Computed values

According to r²SCAN+rVV10, one chlorine atom on suspended defect-free monolayer 1H-WS2 (activated complex for permeation) has a harmonic frequency of the adsorbate's highest mode (frozen substrate) of 574 cm-1, a 2nd highest harmonic normal-mode frequency of the guest with all host atoms fixed of 571 cm-1 and a 3rd highest harmonic wavenumber of the guest with the sheet frozen of 182 cm-1.
At the r²SCAN+rVV10 level, a single CH4 molecule on freestanding graphene with a pore formed by removing one six-carbon ring and substituting N for the 6 edge atoms (activated complex for permeation) (remark: the molecule can also react with the sheet) shows a harmonic frequency of the adsorbate's highest mode (frozen substrate) of 3259 cm-1, a 2nd highest harmonic normal-mode frequency of the guest with all host atoms fixed of 3247 cm-1, a 3rd highest harmonic wavenumber of the guest with the sheet frozen of 3244 cm-1, a guest harmonic frequency ω (4th highest mode, fixed sheet) of 3118 cm-1, a guest harmonic frequency ω (5th highest mode, fixed sheet) of 1523 cm-1 and a guest harmonic frequency ω (6th highest mode, fixed sheet) of 1501 cm-1.
At the r²SCAN+rVV10 level, one H atom on free-standing pristine monolayer h-BN (at the transition state for passing through) (remark: bonds of the sheet break open) shows a harmonic frequency of the adsorbate's highest mode (frozen substrate) of 3057 cm-1, a 2nd highest harmonic normal-mode frequency of the guest with all host atoms fixed of 1018 cm-1 and a harmonic wavenumber of the guest with the sheet held still (3rd highest mode, negative if imaginary) of -549 cm-1.
According to r²SCAN+rVV10, one O2 molecule on free-standing monolayer h-BN with a four-atom hole (one N and its three neighbours) whose 6 rim atoms are replaced by O (at the transition state for passing through) has a harmonic frequency of the adsorbate's highest mode (frozen substrate) of 1662 cm-1, a 2nd highest harmonic normal-mode frequency of the guest with all host atoms fixed of 243 cm-1, a 3rd highest harmonic wavenumber of the guest with the sheet frozen of 235 cm-1, a guest harmonic frequency ω (4th highest mode, fixed sheet) of 209 cm-1 and a guest harmonic frequency ω (5th highest mode, fixed sheet) of 204 cm-1.
At the r²SCAN+rVV10 level, the system of one Cl atom and an unsupported graphene layer with one vacant C site (activated complex for permeation) shows a harmonic frequency of the adsorbate's highest mode (frozen substrate) of 547 cm-1, a 2nd highest harmonic normal-mode frequency of the guest with all host atoms fixed of 490 cm-1 and a harmonic wavenumber of the guest with the sheet held still (3rd highest mode, negative if imaginary) of -230 cm-1.
At the r²SCAN+rVV10 level, one Kr atom on free-standing graphene with a ten-atom hole (two fused rings) whose 8 rim atoms each carry one H (activated complex for permeation) shows a harmonic frequency of the adsorbate's highest mode (frozen substrate) of 123 cm-1.
At the r²SCAN+rVV10 level, one Xe atom on free-standing graphene with a ten-atom hole (two fused rings) whose 8 rim atoms each carry one H (at the transition state for passing through) shows a harmonic frequency of the adsorbate's highest mode (frozen substrate) of 105 cm-1.
At the r²SCAN+rVV10 level, one Ne atom on free-standing monolayer 1H-MoS2 with O in place of one S of the upper face (at the transition state for passing through) (remark: bonds of the sheet break open; new bonds form within the sheet) shows a harmonic frequency of the adsorbate's highest mode (frozen substrate) of 408 cm-1, a 2nd highest harmonic normal-mode frequency of the guest with all host atoms fixed of 215 cm-1 and an imaginary frequency along the reaction coordinate with the sheet fixed of 107 cm-1.
According to r²SCAN+rVV10, one F atom on free-standing pristine monolayer 1H-WS2 (at the transition state for passing through) has a harmonic frequency of the adsorbate's highest mode (frozen substrate) of 391 cm-1, a 2nd highest harmonic normal-mode frequency of the guest with all host atoms fixed of 388 cm-1 and a harmonic wavenumber of the guest with the sheet held still (3rd highest mode, negative if imaginary) of -207 cm-1.
At the r²SCAN+rVV10 level, one Ar atom on free-standing graphene with a divacancy whose 4 rim atoms are replaced by O (activated complex for permeation) shows a harmonic frequency of the adsorbate's highest mode (frozen substrate) of 375 cm-1, a 2nd highest harmonic normal-mode frequency of the guest with all host atoms fixed of 297 cm-1 and an imaginary frequency along the reaction coordinate with the sheet fixed of 164 cm-1.
According to r²SCAN+rVV10, one Br atom on free-standing pristine monolayer h-BN (where it lands) (remark: within the noise) has a harmonic frequency of the adsorbate's highest mode (frozen substrate) of 90 cm-1, a 2nd highest harmonic normal-mode frequency of the guest with all host atoms fixed of 35 cm-1 and a 3rd highest harmonic wavenumber of the guest with the sheet frozen of 30 cm-1.
According to r²SCAN+rVV10, N/SiO2 (one atom on a pristine free-standing hexagonal bilayer) (activated complex for permeation) has a harmonic frequency of the adsorbate's highest mode (frozen substrate) of 248 cm-1, a 2nd highest harmonic normal-mode frequency of the guest with all host atoms fixed of 245 cm-1 and a harmonic wavenumber of the guest with the sheet held still (3rd highest mode, negative if imaginary) of -152 cm-1.